When the gas-phase dissociative ionization e⁻ + Sn(OMe)3 → Sn(OMe)2⁺ (rearranged) + OCH3 + 2 e⁻ is calculated with CCSD(T)//ωB97X-D3(BJ) (remark: not checked against measurements), the thermochemical threshold energy at 0 K is 9.68 eV.
When a surface Al atom (bonded to 6 Ru and 3 Al, and to N of the adsorbate; 0.2 Å above the adsorbate-free surface's top heavy atom) beside intact adsorbed ZrCp(NMe2)3 on bare RuAl(110) (coverage 1.00 per nm²) is calculated with PBEsol ΔSCF on r²SCAN+rVV10 geometries (remark: its lab check passed, but had no case like this; its calibration, in a metal, may not carry over), the core-level Al 2p3/2 binding energy (from the Fermi level, calibrated to one measured line) is 72.28 eV.
When Ge on Mo's site in free-standing monolayer 2H-MoTe2 is calculated with HSE06 (remark: may be a broken-symmetry spin state; such sites, shapes and spins missed their lab check), the net spin moment (charge -1) is 1 μB and the net spin moment (charge -2) is 0.0 μB.
We ran r²SCAN on AlZrNi2 (space group No. 225) (remark: not checked against measurements; the lattice has imaginary phonons at 295 K in one or more functionals) and found that its share of the Fermi surface area (open sheets) is 75 %, its share of the Fermi surface area (closed electron pockets) is 13 % and its share of the Fermi surface area (closed hole pockets) is 11 %.
We ran r²SCAN+rVV10 on titanium-doped rocksalt Zn0.67Mg0.33O, dopant site fraction 2.08%, compensating cation-vacancy site fraction 2.08% (stress-free, one quasi-random Zn30Mg16TiO48 cell) and found that its mean Bader charge of Zn is 1.33 e, its mean Bader charge of Mg is 1.75 e, its mean Bader charge of Ti is 2.32 e and its mean Bader charge of O is -1.46 e.
When Sb_Si in zinc-blende GeSi (space group No. 216) (ordered model, charge +1, no free-carrier scattering, 1e20 defects/cm³) is calculated with r²SCAN + T-matrix and Boltzmann transport (remark: this method missed its lab check on dopants that give free carriers; the real, disordered material conducts heat much less well), the lattice thermal conductivity at 200 K is 72.6 W/(m K), the lattice thermal conductivity at 400 K is 42.8 W/(m K) and the lattice thermal conductivity at 600 K is 31.9 W/(m K).
We ran scalar-relativistic r²SCAN on the Be–P pair (neutral atoms, isolated) (lowest electronic state found, spin-unrestricted) and found that its net number of unpaired spins (0.7 Å apart) is 1, its net number of unpaired spins (0.8 Å apart) is 1, its net number of unpaired spins (0.9 Å apart) is 1, its net number of unpaired spins (1 Å apart) is 1, its net number of unpaired spins (1.1 Å apart) is 1 and its net number of unpaired spins (1.2 Å apart) is 1.
We ran r²SCAN+rVV10 on β-Si3N4(10-10) with 3.0 × 10¹⁴ Cl atoms/cm² adsorbed on the previously clean surface (1.32 nm² cell) (remark: a rebuilt layer, which a real surface needn't reach; from a provisional projection) and found that its mean Cl-Si ICOHP (added Cl bonded to 1 Si) is -7.85 eV and its mean Cl-Si bond order ICOBI (added Cl bonded to 1 Si) is 0.89.
We ran RPBE//rev-vdW-DF2 on the reaction Mo(H2O)N* → MoN* + H2O* on Mo/N-terminated β-Mo2N(001) and found that its activation barrier from the adsorbed reactant is 0.59 eV.
When the reaction RhO(chd)* → Rh(chd)* + O* on Rh(211) (chd: 1,3-cyclohexadiene) is calculated with harmonic transition-state theory on r²SCAN+rVV10//rev-vdW-DF2 (remark: the same calculation in rev-vdW-DF2 missed its lab check on barriers; the slab's lower magnetic state isn't used), the log10 of the forward rate constant in s⁻¹ (200 °C) is 11.5, the log10 of the forward rate constant in s⁻¹ (300 °C) is 11.7, the log10 of the forward rate constant in s⁻¹ (400 °C) is 11.9 and the log10 of the backward rate constant in s⁻¹ (300 °C, per site at unit coverages) is 8.3.
We ran r²SCAN on (111) cleavage through a layer of substitutional Mg on Si sites in Si (silicon) (space group No. 227) (1.95 Mg per nm² or 1 per 4 primitive cells of the plane, neutral cell, cut between atomic planes 2.36 Å apart) and found that its rigid separation energy (at a rigid opening of 2.2 Å) is 2.615 J/m² and its rigid separation energy (rigidly separated, far apart) is 2.749 J/m².
We ran rev-vdW-DF2 + harmonic transition-state theory on inward hopping of C at the W (110) facet (1.8 C atoms/nm², from its most stable site on the surface to that up to 2.15 Å deep) and found that its log10 of the rate constant in s⁻¹ (200 °C) is -10.9, its log10 of the rate constant in s⁻¹ (300 °C) is -6.8 and its log10 of the rate constant in s⁻¹ (400 °C) is -3.9.
When a substrate-free layer, 3.99 nm thick, parallel to the (111) plane of CoSi2 (cobalt disilicide) (space group No. 225) (39 atomic layers, both faces Si-terminated and cut 0.77 Å above the next Co layer, 300 K, current along [10-1]) is calculated with r²SCAN (remark: not checked against measurements), the ballistic conductance per width is 38.6 G₀/nm, the ballistic conductance per cross-sectional area is 0.751 ×10¹⁵ S/m², the ratio to the bulk's ballistic conductance per area is 0.940 and the ratio to the bulk's conductivity (at the same constant relaxation time) is 0.782.
When interstitial O2 in a-InGaZnO4 (cooling rate 3 K/ps) (at a site beside a void where it rests at charge 0 as a triplet O2 molecule, with O bonded to no metal, and O bonded to no metal) is calculated with DD-PBE0 (remark: a learned potential made the glass; not checked against measurements, and a related check on crystals missed; one site in one model), the effective correlation energy U is 0.28 eV.
We ran r²SCAN on C interstitial at the (103)[010] symmetric tilt GB in C11b WSi2 (one solute atom per 1.00 nm²) (remark: not checked against measurements) and found that its Rice-Wang change in the work of separation per solute atom (negative if embrittling) (solute at its most stable site on either fracture surface) is -2.18 eV, its change in the work of separation per area (solute at its most stable site on either fracture surface) is -0.35 J/m² and its free-surface segregation energy from an interstitial site in bulk WSi2 (negative if bound) (solute at its most stable site on either fracture surface) is -5.03 eV.
When gaseous TiI4 (name: titanium tetraiodide) is calculated with binary-encounter-Bethe (BEB) theory on Hartree-Fock orbitals with an ωB97M-V threshold (remark: not checked against measurements; Hartree-Fock's electronic state may differ from DFT's), the total electron-impact ionization cross section at 10 eV is 0.488 Å², the total electron-impact ionization cross section at 12 eV is 2.23 Å², the total electron-impact ionization cross section at 15 eV is 6.96 Å², the total electron-impact ionization cross section at 20 eV is 13.1 Å², the total electron-impact ionization cross section at 30 eV is 19.7 Å² and the total electron-impact ionization cross section at 50 eV is 23.3 Å².
When hcp Ru asymmetric GB, 68°, (-2 1 1 3)/(-2 1 1 -8) is calculated with LAK + Landauer transport (remark: the same calculation in r2SCAN missed its lab check), the specific resistance is 0.684 fΩ m², the mean electron reflection probability (incident from the (-2 1 1 3) grain) is 54.6 %, the mean electron reflection probability (incident from the (-2 1 1 -8) grain) is 54.2 % and the Landauer conductance per area is 0.7958 ×10¹⁵ S/m².
When a Ga atom (neighbours O at 1.83, 1.90, 2.06 and 2.10 Å; nearest metal Ga at 2.76 Å; 1.48 Å from the defect) with the most spin in its sphere at an O vacancy (charge +1; the missing O was bonded to 3 Ga; nearest metals Ga at 1.5 Å, Ga at 1.9 Å, Ga at 2.2 Å, Ga at 3.2 Å and Ga at 3.6 Å) in amorphous gallium zinc oxide with an atomic Ga:Zn ratio of 5:1 is calculated with LAK on r²SCAN geometries (remark: a learned potential made the glass; this form is never the stable one in HSE06), the net s spin on the atom (in its PAW sphere) is 0.078 electrons, the net p spin on the atom (in its PAW sphere) is 0.067 electrons and the net d spin on the atom (in its PAW sphere) is 0.009 electrons.
When As_Al in α-alumina (space group No. 167) (charge -2, As relaxed off the site, no free-carrier scattering, 1e20 defects/cm³) is calculated with r²SCAN + T-matrix and Boltzmann transport (remark: this method missed its lab check on dopants that give free carriers; the defect's scattering is probably a little low), the mean phonon-defect scattering rate (2 THz) is 2.6 ns⁻¹, the mean phonon-defect scattering rate (3 THz) is 17 ns⁻¹, the mean phonon-defect scattering rate (4 THz) is 190 ns⁻¹, the mean phonon-defect scattering rate (6 THz) is 350 ns⁻¹, the mean phonon-defect scattering rate (8 THz) is 230 ns⁻¹ and the mean phonon-defect scattering rate (12 THz) is 260 ns⁻¹.
When the reaction O-[C5H13O2Si]* + Ru(EtCp)2 → O-Ru(EtCp)* + [C5H13O2Si]EtCp (Ru(EtCp)2 = bis(ethylcyclopentadienyl)ruthenium) at a full inhibitor layer of trimethoxy(propyl)silane (bound by Si(nPr)(OMe)3 + H* → SiC5H13O2* + CH4O; 2.8 per nm²) on amorphous SiO2 with 4.1 OH per nm² (1.45 nm² cell, gas at 10 Pa) is calculated with transition-state theory on r²SCAN+rVV10 (remark: not checked against measurements; from a constrained structure, not a true saddle; one patch of a glass that a learned potential made; the final products' energy is unknown; the slab has a lower form; with estimated vibrations), the log10 of the net rate per site in s⁻¹, ignoring competing reactions (150 °C) is -64.9, the log10 of the net rate per site in s⁻¹, ignoring competing reactions (250 °C) is -53.1 and the log10 of the net rate per site in s⁻¹, ignoring competing reactions (350 °C) is -45.1.
When S substituting for Sc at the Σ11 (113)[1-10] symmetric tilt grain boundary in L12 Al3Sc (one solute atom per 1.11 nm²) is calculated with RPBE (remark: not checked against measurements; the solute relaxes over 1 Å off that site), the segregation energy from a substitutional site in bulk Al3Sc (negative if bound) (most stable site) is -1.43 eV.
We ran B2GP-PLYP-D3(BJ)//ωB97X-D3(BJ) on the gas-phase dissociative ionization e⁻ + BF2I → BF2 + I⁺ + 2 e⁻ (remark: not checked against measurements) and found that its thermochemical threshold energy at 0 K is 13.72 eV.
When the oxidative addition of HCl to Ir(acac)(CO)2 to form IrH(acac)Cl(CO)2 in the gas phase (acac: acetylacetonate) is calculated with ωB97X-D3(BJ), the Hirshfeld charge on the Ir in the product is 0.24 e.
When AlAuLa (space group No. 62) (r2SCAN structure, axes b < c < a) is calculated with HSE06, the mean Fermi velocity is 4.09 ×10⁵ m/s.
When iPrOH adsorbed on bare TiN(111), ending in Ti (coverage 1.08 per nm², reacted: split into C3H7O (on Ti) and H (on Ti), 1 O-H bond opened) is calculated with vdW-DF2 (remark: the same calculation in r2SCAN+rVV10 missed its lab check; other products may be lower), the reactive adsorption energy from the gas (negative if exothermic) is -4.27 eV.
When a polar Pca2_1 Hf0.5Zr0.5O2(001) slab between the (110) faces of two tungsten electrodes shorted together (8 cation planes thick, ordered alloy, bcc W strained to fit the film, abrupt single-domain model, polarization counted from cubic fluorite, with 1/2 O removed and 1/2 F added for each outermost cation at its top interface, at the bottom electrode) is calculated with PBEsol with a finer k-mesh on r²SCAN+rVV10 geometries (remark: the same calculation in r2SCAN+rVV10 missed its lab check; includes any change in the interface's bonding), the change in the electron barrier on polarization switching (pointing away from the electrode minus toward it) is -0.22 eV.
When N_C in cubic diamond (carbon) is calculated with r²SCAN, the Bader charge of the N atom (defect charge +1) is -0.89 e, the Bader charge of the N atom (defect charge 0) is -1.00 e and the Bader charge of the N atom (defect charge -1) is -1.10 e.
When aniline adsorbed on fluorinated monoclinic HfO2(001), with 7.6 bridging F per nm² (coverage 0.95 per nm², intact) is calculated with r²SCAN+rVV10 (remark: one of several forms of this termination; the surface is metastable, as it has a lower form), the shortest bond from adsorbate N to surface Hf is 2.38 Å, the shortest hydrogen bond (N-H···O, from the adsorbate's H to the acceptor) is 2.25 Å, the largest change in C-N bond length on adsorption is 0.049 Å, the largest change in N-H bond length on adsorption is 0.015 Å and the largest change in C-C bond length on adsorption is -0.010 Å.
When CH3N(CH2)NH2(a) → CH3NCH2(a) + NH2(a) on the molybdenum (110) surface is calculated with rev-vdW-DF2 (remark: this method missed its lab check), the activation barrier from the adsorbed reactant is 0.35 eV.
We ran r²SCAN on an O atom (bonded to 3 In; 2.54 Å from the defect) at interstitial H (charge +1; as a hydroxyl; nearest metals In at 2.6 Å, In at 2.7 Å, In at 2.8 Å, Ga at 2.9 Å and In at 3.5 Å) in amorphous indium gallium oxide with an atomic In:Ga ratio of 3:1 (remark: not checked against measurements; a learned potential made the glass; without the cell's charged background, about 0.2 eV higher per unit of positive charge; with the core hole its sign may differ) and found that its initial-state O 1s binding-energy shift (relative to its element's mean in the defect-free film) is -0.01 eV and its initial-state O 1s binding-energy shift (relative to the same atom without the defect) is 0.16 eV.
We ran r²SCAN with HSE06 band edges + a hydrogenic model with r²SCAN's band mass on Zr_Ga in beta-gallium oxide (on the 4i site with 6 O neighbours at a mean 2.00 Å, in the growth that favours it most, with chemical potentials relative to the elements of -4.51 eV for Zr and -0.17 eV for Ga) (remark: not checked against measurements) and found that its formation energy with Fermi level at valence band top (charge 0) is 1.61 eV.
We ran r²SCAN with HSE06 band edges on W on Y's site in cubic Y2O3 (space group Ia-3) (on the 8a site with 6 O neighbours at a mean 2.28 Å) and found that its zero phonon line (electron capture at charge +3) is 2.92 eV, its relaxation energy (electron capture at charge +3) is 1.04 eV, its mean phonon energy (electron capture at charge +3) is 79 meV, its lower bound on the Huang Rhys factor (electron capture at charge +3) is 13.1, its classical barrier to nonradiative capture (electron capture at charge +3) is 0.85 eV and its emission width at 300 K (electron capture at charge +3) is 0.71 eV.